When the (111) face of Li15Pb4 (space group I-43d, #220) is calculated with r2SCAN (remark: on the Li3Pb side of (111), with the saddle 0.02 eV below the gas), the NH3 dissociation barrier starting from the gas-phase molecule at the r2SCAN level is 0.00 eV. We ran r2SCAN on the (110) face of Ni2ZnSb (space group Fm-3m, #225) (remark: on (110), N next to Zn, H to Ni) and found that its NH3 dissociation barrier starting from the gas-phase molecule at the r2SCAN level is 0.60 eV, its DFT-r2SCAN reaction barrier for NH3 dissociation from the adsorbed molecular precursor is 1.30 eV and its E_TS(NH3 dissociation, r²SCAN) is 0.6 eV.